When H transfer from EtCp* to the Ru(0001) surface to form cyclo[C(CHCH₃)CHCHCHCH]* and H* is calculated with harmonic transition-state theory on r2SCAN+rVV10//rev-vdW-DF2 (remark: the same calculation in rev-vdW-DF2 missed its lab check on barriers), the log10 of the forward rate constant in s⁻¹ at 200 °C is 12.1, the log10 of the forward rate constant in s⁻¹ at 300 °C is 12.2, the log10 of the forward rate constant in s⁻¹ at 400 °C is 12.4 and the log10 k_b (s⁻¹ per site, unit coverages) at 300 °C is 5.8. When the reaction cyclo[CCCH2CH2CHCHCHCH2]* + O* → cyclo[CCCH2CH2CCHCHCH2]* + OH* on Rh(211) is calculated with harmonic transition-state theory on RPBE//rev-vdW-DF2, the log₁₀(k_1/s⁻¹), forward step, per site with θ = 1 for each adsorbed reactant, T = 200 °C is -7.7, the log₁₀(k_1/s⁻¹), forward step, per site with θ = 1 for each adsorbed reactant, T = 300 °C is -4.2, the log₁₀(k_1/s⁻¹), forward step, per site with θ = 1 for each adsorbed reactant, T = 400 °C is -1.7 and the log10 k_b (s⁻¹ per site, unit coverages) at 300 °C is -0.4. When cyclo[CH(SiI)CHCHCHCH]* → cyclo[CH(Si)CHCHCHCH]* + I* on the Si-terminated (101̄2) surface of TaSi₂ is calculated with harmonic transition-state theory on RPBE//rev-vdW-DF2 (remark: the barrier may be too low, as DFT didn't follow the whole path), the log10 of the forward rate constant in s⁻¹ at 200 °C is 9.3, the log10 of the forward rate constant in s⁻¹ at 300 °C is 9.8 and the log10 of the forward rate constant in s⁻¹ at 400 °C is 10.2. When the H-elimination step cyclo[CH₂CH₂CH₂CH₂CH₂CH₂CH₂CH]* → cyclo[CH₂CH₂CH₂CH₂CH₂CH₂CHCH]* + H* on an Cu(111) slab is calculated with harmonic transition-state theory on RPBE//rev-vdW-DF2, the log10 of the forward rate constant in s⁻¹ at 200 °C is 9.0, the log10 of the forward rate constant in s⁻¹ at 300 °C is 9.7, the log10 of the forward rate constant in s⁻¹ at 400 °C is 10.3 and the log10 k_b (s⁻¹ per site, unit coverages) at 300 °C is 5.8. When surface decomposition of SiCl₃N(CH₃)₂* to SiCl₂N(CH₃)₂* + Cl* on the Si termination of tetragonal-phase MoSi₂(112) is calculated with harmonic transition-state theory on RPBE//rev-vdW-DF2 (remark: the saddle is mainly another motion than the bond's breaking; the reactant is unbound in this method, so this means little), the log10 of the forward rate constant in s⁻¹ at 200 °C is 1.9, the log10 of the forward rate constant in s⁻¹ at 300 °C is 3.7 and the log10 of the forward rate constant in s⁻¹ at 400 °C is 5.0. When the reaction CH3CH* → CH3* + CH* on Ni/Si-terminated NiSi(010) (axes b < a < c) is calculated with harmonic transition-state theory on r2SCAN+rVV10//rev-vdW-DF2 (remark: the same calculation in rev-vdW-DF2 missed its lab check on barriers; the surface itself rearranges), the log10 of the forward rate constant in s⁻¹ at 200 °C is -4.9, the log10 of the forward rate constant in s⁻¹ at 300 °C is -1.8, the log10 of the forward rate constant in s⁻¹ at 400 °C is 0.5 and the log10 k_b (s⁻¹ per site, unit coverages) at 300 °C is -5.0. We ran harmonic transition-state theory on optB88-vdW//rev-vdW-DF2 on the elementary step CH₃NH* → CH₃N* + H* on the Si-terminated (210) surface of TiSi (cell with b < c < a) (remark: the same calculation in rev-vdW-DF2 missed its lab check on barriers) and found that its log10 of the forward rate constant in s⁻¹ at 200 °C is 6.2, its log10 of the forward rate constant in s⁻¹ at 300 °C is 7.5, its log10 of the forward rate constant in s⁻¹ at 400 °C is 8.3 and its log10 k_b (s⁻¹ per site, unit coverages) at 300 °C is 1.7. When decomposition of adsorbed CHC(O)O to adsorbed CO₂ and adsorbed CH on the Ir(111) surface is calculated with harmonic transition-state theory on optB88-vdW//rev-vdW-DF2 (remark: the same calculation in rev-vdW-DF2 missed its lab check on barriers), the log10 of the forward rate constant in s⁻¹ at 200 °C is 7.2, the log10 of the forward rate constant in s⁻¹ at 300 °C is 8.3, the log10 of the forward rate constant in s⁻¹ at 400 °C is 9.1 and the log10 k_b (s⁻¹ per site, unit coverages) at 300 °C is -0.6. When the dissociation of adsorbed C₂H₄ into adsorbed CH₂CH and H on O-precovered Mo(110) (8.0 O atoms per nm²) (1.12 nm² of surface per periodic cell) is calculated with harmonic transition-state theory on RPBE//rev-vdW-DF2 (remark: the layer rearranges into a higher form than its reference, and a lower one may exist), the log10 of the forward rate constant in s⁻¹ at 200 °C is 6.3, the log10 of the forward rate constant in s⁻¹ at 300 °C is 7.5, the log10 of the forward rate constant in s⁻¹ at 400 °C is 8.3 and the log10 k_b (s⁻¹ per site, unit coverages) at 300 °C is 8.0. We ran harmonic transition-state theory on RPBE//rev-vdW-DF2 on the reaction Ni(NO)* → Ni* + NO* on Si-terminated NiSi2(111) and found that its log10 of the forward rate constant in s⁻¹ at 200 °C is 3.3, its log10 of the forward rate constant in s⁻¹ at 300 °C is 4.7 and its log10 of the forward rate constant in s⁻¹ at 400 °C is 5.6. When the reaction (Cp)* → cyclo[CCHCHCHCH]* + H* on Al/Ni-terminated NiAl(110) precovered with 12.8 Al per nm² (0.94 nm² of surface per periodic cell) is calculated with harmonic transition-state theory on rev-vdW-DF2 (remark: this method missed its lab check on clean surfaces' barriers; the surface itself rearranges), the log10 of the forward rate constant in s⁻¹ at 200 °C is -2.5, the log10 of the forward rate constant in s⁻¹ at 300 °C is 0.1 and the log10 of the forward rate constant in s⁻¹ at 400 °C is 2.0. We ran harmonic transition-state theory on r2SCAN+rVV10//rev-vdW-DF2 on the reaction SiCl2* → SiCl* + Cl* on Si-terminated Mo3Si(110) (remark: the same calculation in rev-vdW-DF2 missed its lab check on barriers) and found that its log10 of the forward rate constant in s⁻¹ at 200 °C is 7.8, its log10 of the forward rate constant in s⁻¹ at 300 °C is 8.7, its log10 of the forward rate constant in s⁻¹ at 400 °C is 9.3, its log10 k_b (s⁻¹ per site, unit coverages) at 300 °C is 8.2 and its base-10 logarithm of the reactive sticking coefficient at 300 °C is 0.0. When the reaction Al(CH3)3I* → Al(CH3)3* + I* on Al-terminated γ-TiAl(110) is calculated with harmonic transition-state theory on rev-vdW-DF2 (remark: this method missed its lab check on barriers; only an estimate, as no saddle converged), the log10 of the forward rate constant in s⁻¹ at 200 °C is 11.1, the log10 of the forward rate constant in s⁻¹ at 300 °C is 11.6, the log10 of the forward rate constant in s⁻¹ at 400 °C is 12.0 and the log10 k_b (s⁻¹ per site, unit coverages) at 300 °C is 9.0. We ran harmonic transition-state theory on rev-vdW-DF2 on the dissociation of adsorbed CH₃N(CH₃)CH₂CN(CH₃)CH₃ into adsorbed CH₃N(CH₂)CH₂CN(CH₃)CH₃ and H on Co(0001) (remark: this method missed its lab check on barriers) and found that its log10 of the forward rate constant in s⁻¹ at 200 °C is 6.4, its log10 of the forward rate constant in s⁻¹ at 300 °C is 7.5, its log10 of the forward rate constant in s⁻¹ at 400 °C is 8.3 and its log10 k_b (s⁻¹ per site, unit coverages) at 300 °C is 5.4. When the reaction Ru(acac)(CO)* → Ru(CO)* + acac* on Al-terminated RuAl(100) (acac: acetylacetonate) is calculated with harmonic transition-state theory on rev-vdW-DF2 (remark: this method missed its lab check on barriers), the log10 of the forward rate constant in s⁻¹ at 200 °C is 9.5, the log10 of the forward rate constant in s⁻¹ at 300 °C is 10.4, the log10 of the forward rate constant in s⁻¹ at 400 °C is 11.0 and the log10 k_b (s⁻¹ per site, unit coverages) at 300 °C is 13.1. We ran harmonic transition-state theory on rev-vdW-DF2 on the dissociation of adsorbed CH₂CH into adsorbed C₂H₂ and H on Ni(111) (remark: this method missed its lab check on barriers) and found that its log10 of the forward rate constant in s⁻¹ at 200 °C is 11.0, its log10 of the forward rate constant in s⁻¹ at 300 °C is 11.3, its log10 of the forward rate constant in s⁻¹ at 400 °C is 11.5 and its log10 k_b (s⁻¹ per site, unit coverages) at 300 °C is 4.7.